Task: estimate the DFT (r2SCAN) result for NiIr5 (Cmmm).
Answer: absorptive part of the interband relative permittivity at 0.5 eV 203, absorptive part of the interband relative permittivity at 0.75 eV 151, absorptive part of the interband relative permittivity at 1 eV 88, absorptive part of the interband relative permittivity at 1.25 eV 63, absorptive part of the interband relative permittivity at 1.5 eV 51 and absorptive part of the interband relative permittivity at 2 eV 37

Q: What does DFT (r2SCAN) give for orthorhombic ScCu (Cmcm, No. 63)?
A: The absorptive part of the interband relative permittivity at 3 eV is 9.4 and the absorptive part of the interband relative permittivity at 5 eV is 5.8.

Q: What does DFT (r2SCAN) give for monoclinic Pd8PtZn2 (C2/m, No. 12)?
A: The absorptive part of the interband relative permittivity at 0.5 eV is 104, the absorptive part of the interband relative permittivity at 0.75 eV is 77, the absorptive part of the interband relative permittivity at 1 eV is 59, the absorptive part of the interband relative permittivity at 1.25 eV is 45, the absorptive part of the interband relative permittivity at 1.5 eV is 35 and the absorptive part of the interband relative permittivity at 2 eV is 21.

Task: estimate the DFT (r2SCAN) result for AgAu7In2Sb2 (C2/m).
Answer: absorptive part of the interband relative permittivity at 3 eV 6.8 and absorptive part of the interband relative permittivity at 5 eV 4.2

Q: What does DFT (r2SCAN) give for orthorhombic Y6GaAl2 (Immm, No. 71)?
A: The absorptive part of the interband relative permittivity at 0.5 eV is 65, the absorptive part of the interband relative permittivity at 0.75 eV is 43, the absorptive part of the interband relative permittivity at 1 eV is 38, the absorptive part of the interband relative permittivity at 1.25 eV is 30, the absorptive part of the interband relative permittivity at 1.5 eV is 23 and the absorptive part of the interband relative permittivity at 2 eV is 17.

Q: What does DFT (r2SCAN) give for Ti2PbC (P63/mmc)?
A: The absorptive part of the interband relative permittivity at 3 eV is 17 and the absorptive part of the interband relative permittivity at 5 eV is 13.

Q: What does DFT (r2SCAN) give for tetragonal Fe3Ni4 (I4/mmm, No. 139)?
A: The absorptive part of the interband relative permittivity at 0.5 eV is 24, the absorptive part of the interband relative permittivity at 0.75 eV is 26, the absorptive part of the interband relative permittivity at 1 eV is 30, the absorptive part of the interband relative permittivity at 1.25 eV is 35, the absorptive part of the interband relative permittivity at 1.5 eV is 28 and the absorptive part of the interband relative permittivity at 2 eV is 25.

Q: What does r2SCAN+rVV10 give for Ca2SnBi2 (P63/mmc)?
A: The absorptive part of the interband relative permittivity at 3 eV is 15 and the absorptive part of the interband relative permittivity at 5 eV is 5.7.

Task: estimate the DFT (r2SCAN) result for SrCu2AlSe4 (I-42m).
Answer: absorptive part of the interband relative permittivity at 0.5 eV 17, absorptive part of the interband relative permittivity at 0.75 eV 6.5, absorptive part of the interband relative permittivity at 1 eV 1.3, absorptive part of the interband relative permittivity at 1.25 eV 1.8, absorptive part of the interband relative permittivity at 1.5 eV 1.6 and absorptive part of the interband relative permittivity at 2 eV 2.8

Q: What does DFT (r2SCAN) give for RhPd4Pt4 (I4/mmm)?
A: The absorptive part of the interband relative permittivity at 0.5 eV is 114, the absorptive part of the interband relative permittivity at 0.75 eV is 70, the absorptive part of the interband relative permittivity at 1 eV is 51, the absorptive part of the interband relative permittivity at 1.25 eV is 39, the absorptive part of the interband relative permittivity at 1.5 eV is 33 and the absorptive part of the interband relative permittivity at 2 eV is 21.

Q: What does DFT (r2SCAN) give for tetragonal Zr2NiGa8 (P4/mmm, No. 123)?
A: The absorptive part of the interband relative permittivity at 0.5 eV is 131, the absorptive part of the interband relative permittivity at 0.75 eV is 64, the absorptive part of the interband relative permittivity at 1 eV is 37, the absorptive part of the interband relative permittivity at 1.25 eV is 32, the absorptive part of the interband relative permittivity at 1.5 eV is 27 and the absorptive part of the interband relative permittivity at 2 eV is 20.

Q: What does DFT (r2SCAN) give for orthorhombic V12RhGe3 (Pmmm, No. 47)?
A: The absorptive part of the interband relative permittivity at 0.5 eV is 120, the absorptive part of the interband relative permittivity at 0.75 eV is 65, the absorptive part of the interband relative permittivity at 1 eV is 56, the absorptive part of the interband relative permittivity at 1.25 eV is 50, the absorptive part of the interband relative permittivity at 1.5 eV is 47 and the absorptive part of the interband relative permittivity at 2 eV is 32.

Task: estimate the DFT (r2SCAN) result for orthorhombic WPdPt (Imm2, No. 44).
Answer: absorptive part of the interband relative permittivity at 0.5 eV 31, absorptive part of the interband relative permittivity at 0.75 eV 25, absorptive part of the interband relative permittivity at 1 eV 30, absorptive part of the interband relative permittivity at 1.25 eV 38, absorptive part of the interband relative permittivity at 1.5 eV 33 and absorptive part of the interband relative permittivity at 2 eV 28

Q: What does DFT (r2SCAN) give for orthorhombic La2Au3Ga2 (Cmcm, No. 63)?
A: The absorptive part of the interband relative permittivity at 0.5 eV is 73, the absorptive part of the interband relative permittivity at 0.75 eV is 52, the absorptive part of the interband relative permittivity at 1 eV is 37, the absorptive part of the interband relative permittivity at 1.25 eV is 26, the absorptive part of the interband relative permittivity at 1.5 eV is 24 and the absorptive part of the interband relative permittivity at 2 eV is 19.

Q: What does DFT (r2SCAN) give for tetragonal Ag2BiSbSe4 (I-4m2, No. 119)?
A: The absorptive part of the interband relative permittivity at 3 eV is 17 and the absorptive part of the interband relative permittivity at 5 eV is 5.8.

Task: estimate the DFT (r2SCAN) result for tetragonal Ba2Pd4InGa3 (P-4m2, No. 115).
Answer: absorptive part of the interband relative permittivity at 0.5 eV 75, absorptive part of the interband relative permittivity at 0.75 eV 49, absorptive part of the interband relative permittivity at 1 eV 32, absorptive part of the interband relative permittivity at 1.25 eV 24, absorptive part of the interband relative permittivity at 1.5 eV 24 and absorptive part of the interband relative permittivity at 2 eV 10